optB88-vdW predicts that a (100)-oriented slab of TiPd (approx. thickness 11 Å, Ni instead of the outermost Pd) has an average DOS within approximately ±0.2 eV of the Fermi level of 1.309 states/eV per atom.
HISS predicts that the (11-20) surface of KAsF6 [R-3m, rhombohedral] (film 7.5 angstroms in thickness) has a computed smallest valence-to-conduction band gap at the same k-point of 9.644 eV.
HSE06 predicts that AlVO4 [Cmcm, orthorhombic] has a cell parameter a of 5.487 Å, a unit-cell parameter b of 8.089 Å, a length of lattice vector c of 5.838 Å, a calculated density of 3.638 g cm⁻³, an avg. NN distance rNN of 1.728 Å and a smallest interatomic separation of 1.637 Å.
HSE06 predicts that the (110) surface of BaBiBO4 [C2/m, monoclinic] (film 9.5 angstroms in thickness) has an electron affinity χ of 2.3 eV.
HSE06 predicts that an In atom occupying an Ag lattice site in AgCu2 [Fd-3m, cubic] (1 out of 8) has an average DOS within approximately ±0.4 eV of the Fermi level of 0.260 states/eV per atom.
r2SCAN gives AgAu3Al4S2Te6 [P1] (remark: doubtful: it includes the strain energy of another functional's geometry) an E_form of -0.5 eV per atom.
r2SCAN predicts that a neutral vacancy on the Sc sublattice (site 2 of 2) in Sc2PbZrO6 [R3, rhombohedral] (70 atoms per supercell, pure elements as reference) (remark: doubtful: the cell isn't fully relaxed) has a defect formation energy of 10.6 eV.
r2SCAN gives the (100) surface of Ni4Cu3Zn [I4/mmm, tetragonal] (film 9.9 angstroms in thickness) (remark: doubtful) an average DOS within approximately ±0.2 eV of the Fermi level of 1.345 states/eV per atom.
WC predicts that the (001) surface of Ti2VGe6 [C222, orthorhombic] (film 13.4 angstroms in thickness) has a work function φ of 4.0 eV.
HSE12s gives the (001) surface of GdScO3 [P21/m] (12.0 Å film) a maximum site-projected spin moment of 6.958 μB.
SCAN+rVV10 predicts that a neutral Li-on-Cd antisite in RbLiCdS2 [I-4m2] (25-atom cell, from the pure elements) (remark: doubtful: it includes the strain energy of another functional's geometry) has a defect formation energy of 0.2 eV.
HSE06 predicts that a (010)-oriented slab of CaMgO2 (ca. 9 Å thick) has an ionisation energy of 5.3 eV.
LDA predicts that a N atom occupying an O lattice site in La4MnOS6 [P6_3mc, hexagonal] (1 out of 4) (remark: not the ground state) has a computed largest gap near EF of 0.938 eV and a computed electronic gap between occupied and empty levels of 0.000 eV.
r2SCAN gives a Zr atom occupying a Nb lattice site in Ti3NbAl2C2 [P3m1, trigonal] (1 out of 4) a cell parameter a of 3.079 Å, a length of lattice vector c of 13.84 Å, an average nearest-neighbor distance at the 3-coordinate dopant site of 2.277 Å and a relative change in volume per atom of 1.301 %.
PBEsol+U gives a Ge atom occupying a Bi lattice site in ZnBi2O4 [C2/m, monoclinic] (1 out of 8) a M_tot per cell of 0.999 μB and a maximum site-projected spin moment of 0.314 μB.
HISS gives the (110) surface of Co4PdAl5 [P4/mmm, tetragonal] (film 7.9 angstroms in thickness) (remark: doubtful: it includes the strain energy of another functional's geometry) an E_surf of 2.5 J/m².
PET-MAD-S 1.6 (machine-learned potential) predicts that K2NaZnF6 [Fm-3m, cubic] has a polycrystalline longitudinal elastic wave velocity vl of 4.915 km s⁻¹, a shear sound speed (polycrystalline) of 2.687 km s⁻¹ and a Debye temperature ΘD from the average sound velocity of 370.9 K.
LDA gives I substituting for Cl (2-fold site) in CsSrCl3 [P4/mbm] (1 in 18) (remark: doubtful: it includes the strain energy of another functional's geometry) a substitution energy E_sub of 1.0 eV.
PBEsol gives the (110) surface of Ag2PdCoF6 [P-1, triclinic] (film 6.4 angstroms in thickness) an ionisation energy of 6.8 eV.
SOGGA predicts that a neutral Ti antisite on the Nb site (next to 1 C and 5 N) in Ti3Nb2CN4 [I4mm, tetragonal] (50 atoms per supercell, pure elements as reference) (remark: doubtful: it includes the strain energy of another functional's geometry) has a defect formation energy of -1.2 eV.
HSE06 gives the (110) surface of Hf3MnN [Cmcm, orthorhombic] (film 12.4 angstroms in thickness) a computed band gap of 0.0 eV.
r2SCAN gives C substituting for N (site 3 of 6) in ZrTiN2 [P4mm] (1 in 24) an average DOS within approximately ±0.4 eV of the Fermi level of 0.388 states/eV per atom.
HISS predicts that the (101) surface of Cu2CoBr4 [I-42m, tetragonal] (film 4.9 angstroms in thickness) has a total magnetic moment per atom of 0.4 μB/atom.
rVV10 gives a neutral S antisite on the Se site (site 1 of 2) in Mo2S3Se [R3m, rhombohedral] (36 atoms per supercell, pure elements as reference) a defect formation energy of -0.6 eV.
HSE06 gives the (11-20) surface of Ba2Pt6SiAs [R-3m, rhombohedral] (film 6.7 angstroms in thickness) a work function φ of 4.3 eV.
HISS gives the (110) surface of La2Rh2Au [Cmmm] (11.4 Å film) an average DOS within approximately ±0.2 eV of the Fermi level of 0.429 states/eV per atom.
PBEsol predicts that an Al atom occupying a Nb lattice site in cubic Laves phase NbCr2 (1 out of 8) has an average DOS within approximately ±0.4 eV of the Fermi level of 0.898 states/eV per atom.
vdW-DF-C09 gives As9Se4S2 [P-1, triclinic] (remark: doubtful: the cells may differ in a second way, such as a distortion that only some of them made, so their differences needn't come from the stated change) an average DOS within approximately ±0.4 eV of the Fermi level of 0.404 states/eV per atom.
r2SCAN predicts that the (110) surface of Ir4Rh5Ni [P4/mmm, tetragonal] (film 7.6 angstroms in thickness) has an E_surf of 2.9 J/m².
WC predicts that the (110) surface of Ni2Cu [C2/c, monoclinic] (film 10.7 angstroms in thickness) (remark: doubtful: it includes the strain energy of another functional's geometry) has an E_surf of 2.7 J/m².
LDA gives the (001) surface of Ca2Pd6Ga [C2/m] (17.6 Å film) a work function φ of 5.2 eV.
r²SCAN+D3(BJ) predicts that a sheet of CaO4Cl2 [Ccce] (2 layers) has an electron affinity χ of 1.8 eV.